Calculated properties

[r2SCAN+rVV10] otherwise clean Si(001)-2×1, reaction Br* + H* → HBr(g) (recombinative desorption) at facing atoms of two dimer rows (Si-Br and Si-H), 2.36 nm² cell (remark: this method missed its lab check on barriers; a spin crossing wasn't calculated; a state with two lone dangling bonds may have a lower, spin-polarized form; no saddle was found): activation energy Ea = 2.82 eV
[ωB97M-V//r2SCAN+rVV10 with a CCSD(T) cluster correction] Si3N4(0001) (beta phase) with surface concentrations of 6.0 × 10¹⁴ F/cm² and 6.0 × 10¹⁴ NH/cm², etch step (*N)SiF3 + CHF3(g) → *N(CHF2) + SiF4(g) (CHF3 breaking the last Si-N back bond; once the site has reacted with 2 HF), 1.50 nm² surface cell (remark: r2SCAN+rVV10 missed its lab check on barriers; a lower path may exist): ΔE‡ relative to the adsorbed state = 3.63 eV, ETS relative to the separated reactants = 3.27 eV, reverse barrier from the adsorbed products = 4.05 eV, overall barrier height with desorption, max(Ej − Ei) for state j after state i = 3.63 eV
[rev-vdW-DF2//r2SCAN+rVV10] bare W(110), reaction SiMe2(NMe2)2 → C6H17N2Si* + H* (by C-H scission; SiMe2(NMe2)2 = bis(dimethylamino)dimethylsilane), 1.13 nm² cell (remark: r2SCAN+rVV10 missed its lab check on barriers): ΔE‡ (from the adsorbed state) = 0.23 eV, apparent activation energy relative to the separated reactants = -1.37 eV
[r2SCAN+rVV10] clean (010) surface of orthorhombic NiSi (Pnma setting with b < a and b < c), etch step ClF3(g) → Cl (on 1 Si) + 2 F (each on 1 Si) + F (on 2 Ni) (ClF3 breaking its Cl-F bond), 1.13 nm² surface cell (remark: not checked against measurements; no saddle was found; the surface is metastable, as it has a lower form): ΔE‡ relative to the initial state = 0.00 eV
[RPBE//r2SCAN+rVV10] ZrO2(-111) (monoclinic phase, bare surface), ligand transfer O* + Hacnac → O-H* + acnac* (acnac = 4-iminopent-2-en-2-olate), which hands acnac to a top Zr atom (originally bonded to 6 O), 1.33 nm² surface cell (remark: not checked against measurements; the barrier may be largely the molecule's release from another site): ΔE‡ relative to the adsorbed state = 0.55 eV, ETS relative to the separated reactants = 0.21 eV, Ea,rev = 0.24 eV
[optB88-vdW//r2SCAN+rVV10] bare Cu(111), reaction H2 → H* + H*, 0.88 nm² cell (remark: r2SCAN+rVV10 missed its lab check on barriers): ΔE‡ (from the adsorbed state) = 0.68 eV, apparent activation energy relative to the separated reactants = 0.62 eV
[RPBE//r2SCAN+rVV10] Si(001)-(2×1), otherwise clean, 1 subsurface Ge atom under the site, reaction SiH2Cl* → SiHCl* + H* (decomposition of an adsorbed fragment; the group's H moves to a surface Si atom that is three or more bonds from its site, and its Si atom bonds to a surface Si atom that is two bonds from its site) at the two atoms of one dimer (Si-SiH2Cl and Si-Cl), 2.36 nm² surface cell (remark: r2SCAN+rVV10 missed its lab check on barriers; a bare dimer is flat rather than buckled in some state; a lower path may exist; a spin crossing wasn't calculated; its electronic state is in doubt): activation energy Ea = 1.19 eV, reverse reaction barrier = 1.47 eV
[r2SCAN+rVV10] a-InGaZnO4 with 6.9 OH/nm², etch step HCl(g) → Cl (held as an anion, near the surface but with no covalent bond to it) + H (on 1 O) (HCl splitting its H-Cl bond, starting over Ga and O), 1.16 nm² surface cell (remark: not checked against measurements; a lower path may exist; no saddle was found; one patch of a glass that a learned potential made; the surface is metastable, as it has a lower form): ΔE‡ relative to the initial state = 0.00 eV